DFT results

Q: What does PBE+D3(BJ) give for Ti$_4$HfSe$_{10}$ [#164] ((0001) in-plane biaxial strain of +1.6%) (remark: doubtful: the average over energy may be far from the value at the Fermi level itself, and can even change the other way)?
A: The density of states within about 0.4 eV of the Fermi level is 0.292 states/eV per atom.

Q: What does RPBE give for C54 TiSi2 [Fddd] (at 12 GPa)?
A: The density of states within about 0.2 eV of the Fermi level is 0.345 states/eV per atom.

Q: What does PBE give for Ga$_4$CoY [#63]?
A: The net moment is 0.0 μB per atom.

Task: estimate the PBEsol result for ZrHf$_3$O$_8$ [#38] (constrained to the Hf$_3$TiO$_8$ lattice).
Answer: hole mass (harmonic mean over directions) 1.125 m_e

Q: What does PBEsol give for GeTaCSn [#156]?
A: The lattice constant a is 3.273 Å, the lattice constant c is 15.87 Å, the density is 8.668 g/cm³ and the mean distance to the nearest neighbour is 2.316 Å.

Q: What does r2SCAN give for AlScIn$_2$N$_4$ [#8] (uniaxial strain ε = -2% along [100])?
A: The lattice constant a is 12.21 Å, the lattice constant b is 3.431 Å, the lattice constant c is 5.925 Å, the density is 5.373 g/cm³, the mean distance to the nearest neighbour is 2.005 Å and the shortest distance from Sc to its first shell of neighbours is 2.047 Å.

Task: estimate the r²SCAN+D3(BJ) result for Mo$_4$S$_7$Se [#8].
Answer: volume 18 Å³ per atom

Q: What does SevenNet-0 (machine-learned potential) give for GeZrTiO$_6$ [#156]?
A: The energy of formation is -2.4 eV per atom.

Task: estimate the r2SCAN result for Fe$_3$Rb$_2$CsF$_9$ [#194].
Answer: largest spin moment on one atom 3.680 μB

Q: What does r2SCAN give for In3Ga2AlAs6 [P3m1]?
A: The bulk modulus is 64 GPa.

Task: estimate the HSE06@PBE result for Al$_3$In$_3$PAs$_5$ [#8] (uniaxial strain ε = -4.5% along [001]).
Answer: calculated smallest direct gap 1.312 eV

Task: estimate the PBE+D3(BJ) result for HfPt2S6 [C2/m].
Answer: density 7.263 g/cm³, mean distance to the nearest neighbour 2.417 Å, lattice constant a 17.83 Å, lattice constant b 3.577 Å, lattice constant c 5.459 Å and β of the conventional cell 91.58 °

Q: What does PBE give for Ga4PAs3 [R3m] (-4.5% uniaxial strain along [0001])?
A: The lattice constant a is 4.057 Å, the lattice constant c is 37.62 Å, the density is 4.966 g/cm³, the mean distance to the nearest neighbour is 2.404 Å, the shortest distance from As to its first shell of neighbours is 2.424 Å and the longest distance from As to its first shell of neighbours is 2.462 Å.

Q: What does r2SCAN give for ZrHfO$_4$ [#115]?
A: The calculated smallest direct gap is 4.924 eV.

Task: estimate the PBEsol+SOC result for B2 CsI.
Answer: calculated smallest direct gap 3.380 eV
Experimentally, CsI (Pm-3m) has a band gap of 6.4 eV (host lattice of activated phosphor).

Q: What does r2SCAN give for Ge$_2$SeTe [#123] (at a pressure of 0.5 GPa) (remark: without LO-TO splitting)?
A: The top optical phonon is 91 cm⁻¹.

Task: estimate the PBE result for trigonal Te [P3121] (remark: doubtful).
Answer: mean distance to the nearest neighbour 2.884 Å

Task: estimate the r2SCAN result for NiLa$_2$SiO$_6$ [#123] (remark: not the ground state).
Answer: density of states within about 0.2 eV of the Fermi level 0.121 states/eV per atom, spin polarisation near the Fermi level -69.46 % and largest spin moment on one atom 1.489 μB

Q: What does r2SCAN give for a 2D slab of Zr$_2$TiHfTe$_8$?
A: The work function is 4.9 eV.

Task: estimate the LDA result for a sheet of PtAsF (+3% uniaxial strain in its plane, at right angles to a shortest lattice vector, other dimensions held) (remark: doubtful).
Answer: ionization potential 6.3 eV

Task: estimate the PET-OMAD-S (machine-learned potential) result for Ga$_2$HgAs$_2$ [#65].
Answer: volume 20 Å³ per atom

Task: estimate the LDA result for BiPb$_2$AsO$_6$ [#123].
Answer: density of states at the Fermi level 0.185 states/eV per atom

Q: What does PBEsol give for InGaS3 [C2/m] (+0.5% biaxial strain in the (001) plane)?
A: The energy relative to the unstrained cell is 0.335 meV/atom and the mean in-plane stress, positive in tension is 0.675 GPa.

Task: estimate the HSE06+D3(BJ) result for Al$_2$InP$_2$As [#156].
Answer: calculated smallest direct gap 2.485 eV